Simulation summary

SOGGA gives Eu2Rh2Al8SiGe3 [I4mm, no. 107] (at 16 GPa) a density of electronic states g(E) within roughly 0.4 eV on either side of the Fermi level of 0.539 states/eV per atom and a largest local magnetic moment (spin contribution) of 6.479 μ_B.
GGA-PBEsol gives CoIn2 [Fddd, no. 70] (under uniaxial strain of +1.5% in the [001] direction) a density of electronic states g(E) within roughly 0.4 eV on either side of the Fermi level of 0.959 states/eV per atom, an energy difference ΔE with respect to the unstrained lattice of 1.943 meV atom⁻¹ and an applied uniaxial stress (σ > 0 for tension) of 2.323 GPa.
GGA-PBEsol predicts that FeCoPt6Ni6 [Cm, no. 8] has a density of electronic states g(E) within roughly 0.4 eV on either side of the Fermi level of 1.242 states/eV per atom, a DOS spin polarization near E_F of -51.35 % and a largest local magnetic moment (spin contribution) of 2.917 μ_B.
LDA gives Mg2Ru2O7 [Fd-3m, no. 227] a density of electronic states g(E) within roughly 0.4 eV on either side of the Fermi level of 0.667 states/eV per atom.
HSE gives Pt3SnSb2 [Cmcm, no. 63] a density of electronic states g(E) within roughly 0.4 eV on either side of the Fermi level of 0.365 states/eV per atom.
GGA-PBEsol gives Ga [R-3m, no. 166] a density of electronic states g(E) within roughly 0.4 eV on either side of the Fermi level of 0.279 states/eV per atom.
BEEF-vdW predicts that VAu2 [Cmcm, no. 63] (under uniaxial strain of -1.5% in the [100] direction) has a density of electronic states g(E) within roughly 0.4 eV on either side of the Fermi level of 0.872 states/eV per atom and a largest local magnetic moment (spin contribution) of 1.945 μ_B.
HSE12s gives VPtGa [Cmcm, no. 63] (under uniaxial strain of -3% in the [010] direction) a density of electronic states g(E) within roughly 0.4 eV on either side of the Fermi level of 0.266 states/eV per atom and a largest local magnetic moment (spin contribution) of 2.243 μ_B.
r²SCAN predicts that bilayer nickelate La3Ni2O6 has a density of electronic states g(E) within roughly 0.4 eV on either side of the Fermi level of 0.191 states/eV per atom.
WC gives In4Ga3P5Bi2 [R3m, no. 160] a density of electronic states g(E) within roughly 0.4 eV on either side of the Fermi level of 0.382 states/eV per atom.
SCAN gives WAs [Cmcm] (+3% biaxial strain in the (001) plane) a density of electronic states g(E) within roughly 0.4 eV on either side of the Fermi level of 0.541 states/eV per atom.
GGA-PBEsol predicts that Zr3PtPdNiAl3 [P-62m, no. 189] has a density of electronic states g(E) within roughly 0.4 eV on either side of the Fermi level of 0.487 states/eV per atom and an energy relative to the ordered P-6 structure of -1.811 meV atom⁻¹.